Calculated properties

Q: What does r²SCAN on HSE06 geometries give for B on Ga's site next to Mg on Ga's site in wurtzite GaN in P63mc (charge 0, spin 1/2, about C1 symmetry, nucleus: Ga with 4 N at 1.88 to 1.95 Å, 1.94 Å from the atom with the most spin) (remark: the isotropic part lacks core polarization; in a test radical the isotropic part was over 25% off the all-electron value)?
A: The isotropic ⁶⁹Ga hyperfine coupling a is -97.8 MHz and the axial ⁶⁹Ga hyperfine coupling b (A∥ = a + 2b) is 1.50 MHz.

Task: estimate the r²SCAN + transition-state theory result for interstitial H in amorphous In2O3 (in cells of 150 atoms) (150-atom cell, configuration 5) (remark: a learned potential made the glass; the activation energy is too high, to judge by measurements on In-Ga-Zn oxides).
Answer: activation energy of the defect's diffusivity (charge +1, 100 to 400 °C) 1.18 eV and log10 of the diffusivity's Arrhenius prefactor in cm²/s (charge +1, 100 to 400 °C) -1.1

Q: What does PBEsol on HSE06 geometries give for C incorporated on the O sublattice neighboring interstitial Cu in α-alumina in R-3c (charge 0, spin 1/2, about C1 symmetry, nucleus: Cu with 1 C at 1.91 Å, 5 O at 2.04 to 2.10 Å and 2 Al at 2.21 to 2.23 Å, part of the defect and with the most spin) (remark: transition-metal guests' couplings missed their lab check; the orbital term is left out, and may be large)?
A: The axial ⁶³Cu hyperfine coupling b (A∥ = a + 2b) is 153 MHz.

Task: estimate the G0W0@ωB97X-D3(BJ)//ωB97X-D3(BJ) result for gaseous Co(MeCp)H (name: hydrido(methylcyclopentadienyl)cobalt) (remark: not checked against measurements).
Answer: binding energy of occupied level 31 (counted from the highest, with levels of like energy grouped) 27.3 eV